Calculated properties

Formula	Symmetry	Case	Functional	Result
CuAgZn	P3m1	-	AM05	D(E) averaged from about 0.2 eV below to about 0.2 eV above EF 0.269 states/eV per atom; average Fermi velocity 11.00 10⁵ m/s
ordered Sn0.125Ge0.625Si0.25	Cmm2	+4.5% (001) biaxial strain	DFT-HSE06	cell volume per atom 24.8 Å³ per atom
silicon disulfide	P3221	-	DFT (LDA)	static dielectric constant 9.7
lithium scandate	I41/amd	-	DFT (LDA)	cell volume per atom 9.7 Å³ per atom